Computed values

Compound & Space group & expt. & Theory & Remark & Result \\
\hline
Ba$_{8}$HfO$_{24}$Ti$_{7}$ & I4mm, No. 107 & - & r²SCAN & has imaginary modes & optical dielectric constant 5.36; refractive index 2.31; birefringence 0.113; normal-incidence reflectivity from ε$_{∞}$ 0.157; α$_{e}$ 74.3 Å³ per formula unit; highest longitudinal-optic (LO) polar mode frequency 802 cm^-1 \\
theta-Al2O3 & C2/m & Al2O3 (phase not stated): electronic permittivity 3.1 (square of refractive index), refractive index 1.768 (single crystal, at 589.3 nm, 300 K); Al2O3 (sapphire, R-3c): size of the birefringence 0.0079 (single crystal, at 900 nm) & r²SCAN & - & optical dielectric constant 2.97; ionic contribution to the dielectric constant 5.37; refractive index 1.72; birefringence 0.010; normal-incidence reflectivity from ε$_{∞}$ 0.071; α$_{e}$ 4.43 Å³ per formula unit \\
CaF$_{5}$Pd & C2/c, No. 15 & - & HSE06 & - & optical dielectric constant 2.68; refractive index 1.64; birefringence 0.207; normal-incidence reflectivity from ε$_{∞}$ 0.058; α$_{e}$ 9.24 Å³ per formula unit \\
Ba2La2CoTe2O12 & R-3 & - & HSE06 & - & optical dielectric constant 3.95; refractive index 1.99; birefringence 0.077; normal-incidence reflectivity from ε$_{∞}$ 0.109; α$_{e}$ 31.0 Å³ per formula unit \\
C$_{3}$Sr$_{2}$ & Fdd2, No. 43 & - & HSE06 & - & optical dielectric constant 5.87; refractive index 2.42; birefringence 0.492; normal-incidence reflectivity from ε$_{∞}$ 0.173; α$_{e}$ 13.9 Å³ per formula unit \\
benitoite-type BaGe$_{3}$O$_{9}$Ti & - & BaGe3O9Ti (hexagonal, benitoite-like superstructure): refractive index 1.838 (single crystal, at 589 nm, in the basal plane, 298 K, quenched) & r²SCAN & - & optical dielectric constant 3.42; ionic contribution to the dielectric constant 9.24; refractive index 1.85; birefringence 0.072; normal-incidence reflectivity from ε$_{∞}$ 0.089; α$_{e}$ 21.9 Å³ per formula unit \\
Cs$_{2}$O$_{3}$Zr & Cmcm, No. 63 & - & r²SCAN & - & optical dielectric constant 3.33; ionic contribution to the dielectric constant 10.3; refractive index 1.83; birefringence 0.065; normal-incidence reflectivity from ε$_{∞}$ 0.085; α$_{e}$ 13.6 Å³ per formula unit \\
BS & P-3m1, No. 164 & - & HSE06 & - & optical dielectric constant 5.58; refractive index 2.36; birefringence 0.618; normal-incidence reflectivity from ε$_{∞}$ 0.164; α$_{e}$ 4.01 Å³ per formula unit \\
sodalite-type Al$_{6}$Cd$_{4}$O$_{12}$S & - & - & HSE06 & - & optical dielectric constant 2.94; refractive index 1.72; birefringence 0.000; normal-incidence reflectivity from ε$_{∞}$ 0.069; α$_{e}$ 32.4 Å³ per formula unit \\
alpha-AgF2 & Pbca & - & HSE06 & - & optical dielectric constant 3.77; refractive index 1.94; birefringence 0.518; normal-incidence reflectivity from ε$_{∞}$ 0.103; α$_{e}$ 4.80 Å³ per formula unit \\
As$_{5}$Cs$_{3}$O$_{9}$ & P31m, No. 157 & - & HSE06 & - & optical dielectric constant 2.82; refractive index 1.68; birefringence 0.107; normal-incidence reflectivity from ε$_{∞}$ 0.064; α$_{e}$ 34.7 Å³ per formula unit \\
massicot (OPb) & - & refractive index 2.51 (massicot, at 589 nm), size of the birefringence 0.2 (massicot, at 671 nm, greatest minus least index, Li light) & r²SCAN and r²SCAN+rVV10 & - & optical dielectric constant 6.21; ionic contribution to the dielectric constant 69.0; refractive index 2.49; birefringence 0.173; normal-incidence reflectivity from ε$_{∞}$ 0.183; α$_{e}$ 5.82 Å³ per formula unit \\